{"compound": "interstitial C near the interface of nitrided SiO2 on the polar faces of 4H-SiC", "system": "0.6 Å into the amorphous SiO2 from interface 2, the C face, (000-1), of 4H-SiC against nitrided SiO2, bonded to 1 N + 1 O + 1 Si at charge +2, bonded to 1 N + 1 O + 2 Si at charge -2", "method": "HISS", "remark": "one site in one model; includes a wider rearrangement of the stack; the same calculation in HSE06 missed its lab check", "effective correlation energy U (charge -1) [eV]": 1.01}
{"compound": "4H-SiC", "space_group": "P63mc", "system": "S on C's site next to interstitial F, 4H polytype, charge 0, spin 1/2, on the hexagonal site of C, about Cs symmetry", "method": "DD-PBE0 on HSE06 geometries", "remark": "probably depends on the cell's size; a mean over unlike nuclei or directions", "net spin on all the C atoms [electrons]": 0.26, "net spin on all the F atoms [electrons]": 0.00, "net spin on all the S atoms [electrons]": 0.02, "net spin on all the Si atoms [electrons]": 0.71}
{"compound": "isolated Au adatom on strained W(110) (in-plane εxx = εyy = −3%)", "method": "RPBE", "remark": "not checked against measurements", "hopping diffusion barrier in the easiest direction [eV]": 0.191}
{"compound": "coordination of the C₂H₃O₂⁻ anion to [Sn(C₂H₄O₂)(OH)(H₂O)₂]⁺ in water to yield neutral [Sn(C₂H₃O₂)₂(H₂O)₂] and release one H₂O", "system": "ligand, in any protonation state: acetate", "method": "PBE0-D3(BJ)/SMD//B3LYP-D4 with no outer waters", "remark": "the same calculation in ωB97M-V/SMD missed its lab check; the method's mean absolute error on like measurements is 10.0 log units", "log10 of the binding constant at 25 °C": 8.6}